Computed values

trigonal Se3 Sn2 Sr1 (P-3m1, no. 164), neutral tin monovacancy, 24-atom cell, μi = μi(pure element) / DFT (PBEsol) / E_form 1.48 eV
tetragonal Au1 C2 Rb1 (P4/mmm, no. 123), (110) surface, 9.5 Å thick film / mBEEF / ionization potential 4.98 eV